DFT results

compound  symmetry  case  method  result
hexagonal-diamond Ge  -  +4.5% shear strain between [1-100] and [0001]  r2SCAN  calculated VBM–CBM gap 0.0 eV
rhombohedral Hf₂Sn₃O₁₀  R3̄m  -  RPBE  directionally averaged hole effective mass (harmonic mean) 1.610 mₑ
TiSiO4  P63mc  -  rigid-ion Morse (force field)  average volume per atom 20 Å³ per atom
tetragonal BaAu₂PAs  I4mm  -  PBE  DOS near E_F (about ±0.2 eV) 0.230 states/eV per atom
ScTaC2  Fd-3m  -  r2SCAN  DOS near E_F (about ±0.4 eV) 0.134 states/eV per atom
ZrTaCN  P4/mmm  -  PBE  DOS near E_F (about ±0.2 eV) 0.326 states/eV per atom; mean magnitude of the group velocity on the Fermi surface 8.718 10⁵ m/s
orthorhombic Fe₅Co₆Pt  Pmmm  +1.8% shear strain between [100] and [001]  LDA  DOS near E_F (about ±0.4 eV) 1.053 states/eV per atom; spin polarization near the Fermi level -36.67 %; highest spin moment of any atom 2.587 μB; E_strain 1.546 meV per atom; σ_shear 2.528 GPa
tetragonal PtSi₄  P4/nbm  -  MACE-MPA-0 (machine-learned potential)  average volume per atom 15 Å³ per atom
tetragonal SrTiN₂  P4/nmm  -  MACE-MPA-0 (machine-learned potential)  formation energy per atom -1.4 eV/atom
Au3InSn4  P-3m1  -0.75% biaxial strain in the (11-20) plane  PBEsol  average volume per atom 24 Å³ per atom
tetragonal ScCu₂  I4/mmm  at 5 GPa  PET-OMAD-S (machine-learned potential)  average volume per atom 14 Å³ per atom
rhombohedral CdZn₃S₃Se  R3m  +2% biaxial strain in the (0001) plane  SevenNet-0 (machine-learned potential)  average volume per atom 23 Å³ per atom